Ac2BiO3Br3 (space group P21/m, no. 11) by r2SCAN => enthalpy of formation -2.62 eV/atom